Crystal, Space group, Method, Lattice vibrational free energy at 50 K [meV per atom], Lattice vibrational free energy at 100 K [meV per atom], Lattice vibrational free energy at 200 K [meV per atom], Lattice vibrational free energy at 298 K [meV per atom], Lattice vibrational free energy at 600 K [meV per atom], Lattice vibrational free energy at 1000 K [meV per atom]
Sc2SbTe, P63/mmc, r2SCAN+rVV10, 28, 23, 3, -29, -171, -417
Ga2Al2As2O9, "Pbam, #55", DFT-r2SCAN, 77, 76, 69, 55, -21, -175
BaScS2F, P4/mmm, DFT-r2SCAN, 36, 32, 15, -13, -140, -368
half-Heusler YNiBi, F-43m, DFT-r2SCAN, 24, 19, -3, -37, -186, -442
BaPt(PO4)2, "C2/m, #12", DFT-r2SCAN, 88, 87, 77, 62, -17, -173
Sr4Zr4O11 (strontium zirconium oxide), "Pm, #6", DFT-r2SCAN, 53, 51, 38, 17, -86, -279
Ge3AsP2, "C2/m, #12", r2SCAN+rVV10, 40, 37, 22, -3, -122, -338
Sr2MgWO6 (strontium magnesium tungsten oxide), "I4/m, #87", DFT-r2SCAN, 62, 60, 49, 30, -64, -245